Calculated properties

ordered In0.75Ga0.25As (space group I4/mmm), P = 0.5 GPa; r²SCAN; unit cell dimension a 5.604 Å; unit-cell parameter c 11.17 Å; ρ_calc 6.758 g/cc; average nearest-neighbor distance ⟨dNN⟩ 2.738 Å; d_min(Ga–first shell) 2.644 Å; longest Ga–neighbour distance in the first coordination sphere 2.802 Å
GaCd2AgTe4 (space group I-42m); MACE-MPA-0 (machine-learned potential) (remark: without LO-TO splitting); highest Γ-point phonon frequency 172 cm⁻¹
Cs3SbF6 (space group R3); PBEsol; average volume per atom 23 Å^3/atom
Ni2La2O5 (space group C2/c); r²SCAN; unit cell dimension a 7.822 Å; b-axis lattice constant 7.771 Å; unit-cell parameter c 7.491 Å; ρ_calc 6.952 g/cc; average nearest-neighbor distance ⟨dNN⟩ 1.995 Å; β (conventional cell) 94.35 deg
Ge3Se4 (space group C2/m), (010) biaxial strain, ε = +1.6%; r²SCAN; density of states within about 0.2 eV of the Fermi energy 0.346 states/eV per atom; strain energy 3.165 meV/atom; average in-plane stress (tensile positive) 1.450 GPa
Sc6S2Se2Te5 (space group C2/m), P = 0.5 GPa; MS-PBEl; calculated band gap 0.7 eV
CaPAsO6 (space group P312); r²SCAN; ΔEf -2.3 eV per atom
Hf2N2Se (space group P-3m1); vdW-DF3-opt1; ΔEf -1.9 eV per atom
Al3Ru (space group P63/mmc); PBEsol; density of states within about 0.2 eV of the Fermi energy 0.262 states/eV per atom
ZrSiO4 (space group R-3m); MACE-MPA-0 (machine-learned potential); ΔEf -2.6 eV per atom; vs expt.: ZrSiO4 (zircon, I41/amd): formation enthalpy -2023.8 kJ/mol (298 K)
Al6N3PAs2 (space group P3m1); PET-OMAD-S (machine-learned potential); ΔEf -0.6 eV per atom
CoI3 (space group C2/m), +1.6% uniaxial strain along [010]; r2SCAN+rVV10 (remark: doubtful); me* 1.21 m₀